Calculated properties

Within r2SCAN+rVV10, C12H15NO4 (space group P-1, no. 2) is found to have a bulk modulus of 11 GPa.
ScGeSe (space group P4/nmm, no. 129) was studied in HSE06, where its computed band gap equals 0.00 eV.
C14H34N4O4 (space group P-1, no. 2) was studied in r2SCAN+rVV10, where its electrons per atom (filled shells, C 2p) equals 2.9, its band centre from the valence band top (filled shells, C 2p) equals -3.88 eV, its electrons per atom (filled shells, H 1s) equals 0.7, its band centre from the valence band top (filled shells, H 1s) equals -4.62 eV, its electrons per atom (filled shells, O 2p) equals 4.8 and its band centre from the valence band top (filled shells, O 2p) equals -2.83 eV.
Within r2SCAN+rVV10, Rb6Zn4Sn5S17 (space group I-4m2, no. 119) is found to have a mean Bader charge (Rb) of 0.84 e, a mean Bader charge (Zn) of 0.93 e, a mean Bader charge (Sn) of 1.60 e and a mean Bader charge (S) of -0.99 e.